- CdGaAlTeS3 in P1, No. 1: r2SCAN+rVV10 mean net atomic charge of Cd from Bader analysis 0.86 e, mean net atomic charge of Ga from Bader analysis 1.17 e, mean net atomic charge of Al from Bader analysis 2.27 e, mean net atomic charge of Te from Bader analysis -0.78 e, mean net atomic charge of S from Bader analysis -1.17 e
- Ni2SbTe in P-3m1, No. 164: r2SCAN+rVV10 mean net atomic charge of Ni from Bader analysis -0.13 e, mean net atomic charge of Sb from Bader analysis 0.34 e, mean net atomic charge of Te from Bader analysis -0.07 e
- Na3Pu2ZrS6 in C2/m: DFT-r2SCAN mean net atomic charge of Na from Bader analysis 0.87 e, mean net atomic charge of Pu from Bader analysis 1.72 e, mean net atomic charge of Zr from Bader analysis 2.10 e, mean net atomic charge of S from Bader analysis -1.36 e
- Y3Ir2Pd in P4/mmm, No. 123: DFT-r2SCAN mean net atomic charge of Y from Bader analysis 1.68 e, mean net atomic charge of Ir from Bader analysis -1.81 e, mean net atomic charge of Pd from Bader analysis -1.42 e
- KAgCl4 in C2/c, No. 15: r2SCAN+rVV10 mean net atomic charge of K from Bader analysis 0.88 e, mean net atomic charge of Ag from Bader analysis 0.92 e, mean net atomic charge of Cl from Bader analysis -0.45 e
- C5H11F3N2 in P-1: r2SCAN+rVV10 mean net atomic charge of C from Bader analysis 0.49 e, mean net atomic charge of H from Bader analysis 0.24 e, mean net atomic charge of N from Bader analysis -1.34 e, mean net atomic charge of F from Bader analysis -0.80 e
- Na3NpCl6 in R-3, No. 148: r2SCAN+U mean net atomic charge of Na from Bader analysis 0.89 e, mean net atomic charge of Np from Bader analysis 2.12 e, mean net atomic charge of Cl from Bader analysis -0.80 e
- Sr3RhCu in P21/m: DFT-r2SCAN mean net atomic charge of Sr from Bader analysis 1.14 e, mean net atomic charge of Rh from Bader analysis -2.09 e, mean net atomic charge of Cu from Bader analysis -1.34 e